First-principles data

CoCuP in F-43m
functional: LDA
E_f: -0.30 eV/atom

NiAl2S4 in C2/m
functional: PET-OMat-S (machine-learned potential)
remark: not the ground state
V/N: 16.7 Å³ per atom

alpha-bismuth trioxide
functional: r²SCAN
remark: doubtful
electron effective mass: 1.04 m₀

Hf2PdSi2 in C2/m
functional: PBEsol
V/N: 16.3 Å³ per atom

GeIBr2 in C2/m
functional: LDA
directionally averaged hole effective mass (harmonic mean): 2.204 m₀

Co2Pt4AuCu in P4mm, -3% biaxial strain in the (110) plane
functional: PBEsol+DMFT
maximum long-time d-shell magnetic moment in the paramagnetic phase: 1.359 Bohr magnetons
largest unscreened (instantaneous) d-shell local moment: 1.813 Bohr magnetons
quasiparticle mass enhancement 1/Z: 2.485

TiNb2WCo2 in I4mm, +3% biaxial strain parallel to (001)
functional: HSE06
V/N: 15.2 Å³ per atom

TaPdNi2 in P4/mmm
functional: LDA
electronic density of states near the Fermi level (within about 0.2 eV): 1.260 states/eV per atom
average v_F: 1.983 10⁵ m/s